crystal & space group & method & result \\
\hline
TiV$_5$ & P$\bar{3}$m1 & GGA-PBEsol & elastic constant C$_{33}$ 221.7 GPa; elastic constant C$_{44}$ 48.09 GPa; orientationally averaged unscreened plasma frequency 5.426 eV; unscreened plasma energy in the basal plane 5.256 eV; ħω_p,c 5.751 eV; ρλ along the c-axis 4.690 10⁻¹⁶ Ω m² \\
CaCuAgSi$_2$ & I$\bar{4}$m2 & GGA-PBEsol & elastic constant C$_{33}$ 181.6 GPa; elastic constant C$_{44}$ 55.33 GPa; orientationally averaged unscreened plasma frequency 5.544 eV; unscreened plasma energy in the basal plane 5.230 eV; ħω_p,c 6.123 eV; bulk resistivity × MFP, directional mean 14.12 10⁻¹⁶ Ω m² \\
Sc$_2$Te & I4/mmm & GGA-PBEsol & elastic constant C$_{33}$ 143.3 GPa; elastic constant C$_{44}$ 33.80 GPa; Poisson's ratio ν$_H$ in the Hill approximation 0.297; longitudinal wave velocity of the polycrystalline aggregate 4.813 km s⁻¹; polycrystalline transverse sound velocity 2.588 km s⁻¹; θ$_D$ from the mean sound velocity 307.6 K \\
TiWRuC & P-6m2 & GGA-PBEsol & elastic constant C$_{33}$ 506.6 GPa; elastic constant C$_{44}$ 66.85 GPa; Poisson's ratio ν$_H$ in the Hill approximation 0.331; longitudinal wave velocity of the polycrystalline aggregate 6.025 km s⁻¹; polycrystalline transverse sound velocity 3.031 km s⁻¹; θ$_D$ from the mean sound velocity 437.0 K \\
Rh$_4$Ni & I4/m & GGA-PBEsol & elastic constant C$_{33}$ 416.0 GPa; elastic constant C$_{44}$ 187.9 GPa; Poisson's ratio ν$_H$ in the Hill approximation 0.277; longitudinal wave velocity of the polycrystalline aggregate 6.308 km s⁻¹; polycrystalline transverse sound velocity 3.506 km s⁻¹; θ$_D$ from the mean sound velocity 495.1 K \\
Mg$_2$Pd$_3$Sn & P$\bar{3}$m1 & GGA-PBEsol & elastic constant C$_{33}$ 220.3 GPa; elastic constant C$_{44}$ 31.93 GPa; orientationally averaged unscreened plasma frequency 6.843 eV; unscreened plasma energy in the basal plane 6.864 eV; ħω_p,c 6.802 eV; bulk resistivity × MFP, directional mean 9.779 10⁻¹⁶ Ω m² \\
W$_3$V$_2$C$_5$ & P$\bar{6}$m2 & GGA-PBEsol & elastic constant C$_{33}$ 866.7 GPa; elastic constant C$_{44}$ 203.6 GPa; Poisson's ratio ν$_H$ in the Hill approximation 0.246; longitudinal wave velocity of the polycrystalline aggregate 7.363 km s⁻¹; polycrystalline transverse sound velocity 4.275 km s⁻¹; θ$_D$ from the mean sound velocity 659.4 K \\
V4Al3 & I4/mmm & GGA-PBEsol & elastic constant C$_{33}$ 240.1 GPa; elastic constant C$_{44}$ 119.2 GPa; Poisson's ratio ν$_H$ in the Hill approximation 0.237; longitudinal wave velocity of the polycrystalline aggregate 7.577 km s⁻¹; polycrystalline transverse sound velocity 4.447 km s⁻¹; θ$_D$ from the mean sound velocity 608.6 K \\